First-principles data

Calculations on yttrium-doped zinc blende Al0.75Sc0.25N, 8.33 at.% on the cation sublattice (σ = 0, single SQS configuration, Al32Sc12Y4N48) with r2SCAN+rVV10 yield a volume per cation site of 23.72 Å³. Calculations on rock salt Al0.75Sc0.25N with Zn on 18.8% of the cation sites and compensating vacancies on 6.25% of the N sites (stress-free, one quasi-random Al27Sc12Zn9N45 cell) with r2SCAN+rVV10 yield a volume per cation site of 18.87 Å³. Calculations on orthorhombic Pca2_1 HfO2 with Y and Ti on 6.25% and 3.12% of the cation sites and compensating V_O on 1.56% of the O sites (at zero stress, one Hf29Y2TiO63 SQS realization, spatially uniform switching, roles of polar and spacer layers exchanged) with r2SCAN+rVV10 (remark: another path to the same state is lower) yield a volume per cation site (at the transition state) of 35.50 Å³ and a calculated band gap (at the transition state) of 3.64 eV. Calculations on polar orthorhombic (Pca21) HfO2 with Ba on 3.12% of the cation sites and compensating vacancies on 1.56% of the O sites ((001) film at 0% biaxial strain, one quasi-random Hf31BaO63 cell, uniform polarization reversal through the tetragonal structure) with r2SCAN+rVV10 (remark: the tetragonal structure is distorted) yield a volume per cation site (at the transition state) of 33.59 Å³ and a calculated band gap (at the transition state) of 4.87 eV.